We ran PBEsol on adsorbed atomic Cl on the (110) surface of wolfram (W) [#229] (Cl adsorbed at the step of unreconstructed vicinal (5 4 -1), binding to 2 W on the terrace and 1 at the foot of the step, 11.6 Å wide terraces, one Cl every 8.2 Å along the [1-11] step direction) (remark: not checked against measurements; on a coarse k-mesh; may be a saddle) and found that its energy relative to the most stable step site is 0.85 eV.